Calculated properties

Crystal  System  Functional  Remark  Result
Zr–Cd pair (neutral atoms, isolated)  most stable electronic state found, E = 0 for the dissociated atoms  scalar-relativistic Hartree-Fock  not checked against measurements  potential energy of interaction with the atoms 0.3 Å apart 11286.1 eV; potential energy of interaction with the atoms 0.35 Å apart 7757.9 eV; potential energy of interaction with the atoms 0.4 Å apart 5385.4 eV; potential energy of interaction with the atoms 0.45 Å apart 3812.2 eV; potential energy of interaction with the atoms 0.5 Å apart 2790.8 eV; potential energy of interaction with the atoms 0.6 Å apart 1606.3 eV
C–Pt pair (neutral atoms, isolated)  most stable electronic state found, E = 0 for the dissociated atoms  scalar-relativistic LDA  not checked against measurements  potential energy of interaction with the atoms 0.2 Å apart 7369.2 eV; potential energy of interaction with the atoms 0.25 Å apart 4529.1 eV; potential energy of interaction with the atoms 0.3 Å apart 2960.6 eV; potential energy of interaction with the atoms 0.35 Å apart 1994.4 eV; potential energy of interaction with the atoms 0.4 Å apart 1381.4 eV; potential energy of interaction with the atoms 0.45 Å apart 984.7 eV
Kr–I pair (neutral atoms, isolated)  most stable electronic state found, E = 0 for the dissociated atoms  scalar-relativistic PBE0  not checked against measurements  potential energy of interaction with the atoms 0.3 Å apart 11128.8 eV; potential energy of interaction with the atoms 0.35 Å apart 7613.5 eV; potential energy of interaction with the atoms 0.4 Å apart 5275.4 eV; potential energy of interaction with the atoms 0.45 Å apart 3740.7 eV; potential energy of interaction with the atoms 0.5 Å apart 2747.5 eV; potential energy of interaction with the atoms 0.6 Å apart 1594.7 eV
V–I pair (neutral atoms, isolated)  most stable electronic state found, E = 0 for the dissociated atoms  scalar-relativistic r2SCAN  not checked against measurements  potential energy of interaction with the atoms 0.7 Å apart 637.6 eV; potential energy of interaction with the atoms 0.8 Å apart 401.9 eV; potential energy of interaction with the atoms 0.9 Å apart 264.8 eV
Si–Cr pair (neutral atoms, isolated)  most stable electronic state found, E = 0 for the dissociated atoms  scalar-relativistic Hartree-Fock  not checked against measurements  potential energy of interaction with the atoms 1 Å apart 68.12 eV; potential energy of interaction with the atoms 1.1 Å apart 44.39 eV; potential energy of interaction with the atoms 1.2 Å apart 28.98 eV; potential energy of interaction with the atoms 1.3 Å apart 19.39 eV; potential energy of interaction with the atoms 1.4 Å apart 13.22 eV; potential energy of interaction with the atoms 1.5 Å apart 9.094 eV
Be–La pair (neutral atoms, isolated)  most stable electronic state found, E = 0 for the dissociated atoms  scalar-relativistic PBE0  not checked against measurements  potential energy of interaction with the atoms 1.5 Å apart 6.703 eV; potential energy of interaction with the atoms 1.6 Å apart 4.594 eV; potential energy of interaction with the atoms 1.8 Å apart 2.080 eV; potential energy of interaction with the atoms 2 Å apart 0.383 eV; potential energy of interaction with the atoms 2.2 Å apart -0.522 eV; potential energy of interaction with the atoms 2.4 Å apart -0.914 eV
Mn–Pb pair (neutral atoms, isolated)  most stable electronic state found, E = 0 for the dissociated atoms  scalar-relativistic MP2  not checked against measurements; lacks spin-orbit coupling, which matters here  potential energy of interaction with the atoms 1.6 Å apart 17.43 eV; potential energy of interaction with the atoms 1.8 Å apart 7.487 eV; potential energy of interaction with the atoms 2 Å apart 2.764 eV; potential energy of interaction with the atoms 2.2 Å apart 0.547 eV; potential energy of interaction with the atoms 2.4 Å apart -0.433 eV
an isolated pair of neutral K and Lu atoms  lowest electronic state found, relative to the separate atoms  scalar-relativistic LDA  not checked against measurements  potential energy of interaction with the atoms 2.2 Å apart 1.743 eV; potential energy of interaction with the atoms 2.4 Å apart 0.828 eV; potential energy of interaction with the atoms 2.6 Å apart 0.312 eV; potential energy of interaction with the atoms 2.8 Å apart 0.025 eV; potential energy of interaction with the atoms 3 Å apart -0.109 eV; potential energy of interaction with the atoms 3.25 Å apart -0.332 eV
Nb–Ir pair (neutral atoms, isolated)  most stable electronic state found, E = 0 for the dissociated atoms  scalar-relativistic r2SCAN  not checked against measurements  potential energy of interaction with the atoms 0.35 Å apart 10577.0 eV; potential energy of interaction with the atoms 0.4 Å apart 7263.2 eV; potential energy of interaction with the atoms 0.45 Å apart 5074.2 eV; potential energy of interaction with the atoms 0.5 Å apart 3585.8 eV; potential energy of interaction with the atoms 0.6 Å apart 1922.7 eV; potential energy of interaction with the atoms 0.7 Å apart 1106.7 eV
C–W pair (neutral atoms, isolated)  most stable electronic state found, E = 0 for the dissociated atoms  scalar-relativistic MP2  not checked against measurements; lacks spin-orbit coupling, which matters here  potential energy of interaction with the atoms 1.4 Å apart -2.298 eV; potential energy of interaction with the atoms 1.5 Å apart -4.566 eV
an isolated pair of neutral Pd and Te atoms  lowest electronic state found, relative to the separate atoms  scalar-relativistic r2SCAN  not checked against measurements  potential energy of interaction with the atoms 0.35 Å apart 9005.1 eV; potential energy of interaction with the atoms 0.4 Å apart 6228.0 eV; potential energy of interaction with the atoms 0.45 Å apart 4510.0 eV; potential energy of interaction with the atoms 0.5 Å apart 3357.7 eV; potential energy of interaction with the atoms 0.6 Å apart 1910.8 eV; potential energy of interaction with the atoms 0.7 Å apart 1100.2 eV
an isolated pair of neutral As and Zr atoms  lowest electronic state found, relative to the separate atoms  scalar-relativistic Hartree-Fock  not checked against measurements  potential energy of interaction with the atoms 0.7 Å apart 635.7 eV; potential energy of interaction with the atoms 0.8 Å apart 388.0 eV; potential energy of interaction with the atoms 0.9 Å apart 249.6 eV; potential energy of interaction with the atoms 1 Å apart 164.7 eV; potential energy of interaction with the atoms 1.1 Å apart 109.3 eV; potential energy of interaction with the atoms 1.2 Å apart 72.77 eV
an isolated pair of neutral Tc and Cd atoms  lowest electronic state found, relative to the separate atoms  scalar-relativistic MP2  not checked against measurements  potential energy of interaction with the atoms 2.6 Å apart 0.008 eV
an isolated pair of neutral Ar and Ba atoms  lowest electronic state found, relative to the separate atoms  scalar-relativistic CCSD(T)  not checked against measurements  potential energy of interaction with the atoms 0.4 Å apart 3188.6 eV; potential energy of interaction with the atoms 0.45 Å apart 2327.1 eV; potential energy of interaction with the atoms 0.5 Å apart 1744.9 eV; potential energy of interaction with the atoms 0.6 Å apart 1005.8 eV; potential energy of interaction with the atoms 0.7 Å apart 613.2 eV; potential energy of interaction with the atoms 0.8 Å apart 401.2 eV
Se–Hg pair (neutral atoms, isolated)  most stable electronic state found, E = 0 for the dissociated atoms  scalar-relativistic ωB97M-V  not checked against measurements  potential energy of interaction with the atoms 0.8 Å apart 596.5 eV; potential energy of interaction with the atoms 0.9 Å apart 366.5 eV; potential energy of interaction with the atoms 1 Å apart 226.6 eV; potential energy of interaction with the atoms 1.1 Å apart 141.5 eV; potential energy of interaction with the atoms 1.2 Å apart 89.47 eV; potential energy of interaction with the atoms 1.3 Å apart 57.03 eV
an isolated pair of neutral K and Se atoms  lowest electronic state found, relative to the separate atoms  scalar-relativistic r2SCAN  not checked against measurements  potential energy of interaction with the atoms 1.1 Å apart 78.70 eV; potential energy of interaction with the atoms 1.2 Å apart 51.81 eV; potential energy of interaction with the atoms 1.3 Å apart 34.46 eV; potential energy of interaction with the atoms 1.4 Å apart 23.32 eV; potential energy of interaction with the atoms 1.5 Å apart 16.01 eV; potential energy of interaction with the atoms 1.6 Å apart 10.83 eV
S–Cd pair (neutral atoms, isolated)  most stable electronic state found, E = 0 for the dissociated atoms  scalar-relativistic CCSD(T)  not checked against measurements  potential energy of interaction with the atoms 0.6 Å apart 820.7 eV; potential energy of interaction with the atoms 0.7 Å apart 499.6 eV; potential energy of interaction with the atoms 0.8 Å apart 297.6 eV; potential energy of interaction with the atoms 0.9 Å apart 179.6 eV; potential energy of interaction with the atoms 1 Å apart 111.5 eV; potential energy of interaction with the atoms 1.1 Å apart 71.18 eV
V–Mn pair (neutral atoms, isolated)  most stable electronic state found, E = 0 for the dissociated atoms  scalar-relativistic CCSD(T)  not checked against measurements; less sure, as one determinant describes the pair poorly  potential energy of interaction with the atoms 1.2 Å apart 12.44 eV; potential energy of interaction with the atoms 1.3 Å apart 5.349 eV; potential energy of interaction with the atoms 1.4 Å apart 2.036 eV; potential energy of interaction with the atoms 1.5 Å apart 0.309 eV; potential energy of interaction with the atoms 1.6 Å apart -0.327 eV
Ne–Kr pair (neutral atoms, isolated)  most stable electronic state found, E = 0 for the dissociated atoms  scalar-relativistic PBE0  the same calculation in r2SCAN missed its lab check on noble gases' repulsion below 80 eV  potential energy of interaction with the atoms 1 Å apart 64.49 eV; potential energy of interaction with the atoms 1.1 Å apart 44.20 eV; potential energy of interaction with the atoms 1.2 Å apart 31.58 eV; potential energy of interaction with the atoms 1.3 Å apart 23.11 eV; potential energy of interaction with the atoms 1.4 Å apart 16.97 eV; potential energy of interaction with the atoms 1.5 Å apart 12.35 eV
N–Si pair (neutral atoms, isolated)  most stable electronic state found, E = 0 for the dissociated atoms  scalar-relativistic r2SCAN  not checked against measurements  potential energy of interaction with the atoms 0.4 Å apart 506.2 eV; potential energy of interaction with the atoms 0.45 Å apart 365.8 eV; potential energy of interaction with the atoms 0.5 Å apart 270.5 eV; potential energy of interaction with the atoms 0.6 Å apart 158.2 eV; potential energy of interaction with the atoms 0.7 Å apart 99.42 eV; potential energy of interaction with the atoms 0.8 Å apart 64.47 eV
Mn–Mo pair (neutral atoms, isolated)  most stable electronic state found, E = 0 for the dissociated atoms  scalar-relativistic r2SCAN  not checked against measurements  potential energy of interaction with the atoms 0.25 Å apart 10694.4 eV; potential energy of interaction with the atoms 0.3 Å apart 7007.6 eV; potential energy of interaction with the atoms 0.35 Å apart 4671.9 eV; potential energy of interaction with the atoms 0.4 Å apart 3254.1 eV; potential energy of interaction with the atoms 0.45 Å apart 2332.9 eV; potential energy of interaction with the atoms 0.5 Å apart 1706.0 eV
Cs–Os pair (neutral atoms, isolated)  most stable electronic state found, E = 0 for the dissociated atoms  scalar-relativistic Hartree-Fock  not checked against measurements; lacks spin-orbit coupling, which matters here  potential energy of interaction with the atoms 2 Å apart 6.491 eV; potential energy of interaction with the atoms 2.2 Å apart 3.453 eV; potential energy of interaction with the atoms 2.4 Å apart 2.020 eV; potential energy of interaction with the atoms 2.6 Å apart 1.227 eV
Ca–Mn pair (neutral atoms, isolated)  most stable electronic state found, E = 0 for the dissociated atoms  scalar-relativistic PBE0  not checked against measurements  potential energy of interaction with the atoms 0.2 Å apart 9475.6 eV; potential energy of interaction with the atoms 0.25 Å apart 5912.7 eV; potential energy of interaction with the atoms 0.3 Å apart 3836.1 eV; potential energy of interaction with the atoms 0.35 Å apart 2568.8 eV; potential energy of interaction with the atoms 0.4 Å apart 1786.2 eV; potential energy of interaction with the atoms 0.45 Å apart 1290.2 eV
Rb–Zr pair (neutral atoms, isolated)  most stable electronic state found, E = 0 for the dissociated atoms  scalar-relativistic CCSD(T)  not checked against measurements  potential energy of interaction with the atoms 0.9 Å apart 306.5 eV; potential energy of interaction with the atoms 1 Å apart 204.5 eV; potential energy of interaction with the atoms 1.1 Å apart 138.1 eV; potential energy of interaction with the atoms 1.2 Å apart 94.17 eV; potential energy of interaction with the atoms 1.3 Å apart 64.59 eV; potential energy of interaction with the atoms 1.4 Å apart 44.65 eV